rev-vdW-DF2 run on HCO adsorbed on Br-precovered Mo(321) with 6.3 Br atoms per nm², 1.11 nm² cell finished: shortest bond from adsorbate C to surface Mo = 2.15 Å, shortest bond from adsorbate O to surface Mo = 2.08 Å, C-H bond length within the adsorbate = 1.10 Å, C-O bond length within the adsorbate = 1.43 Å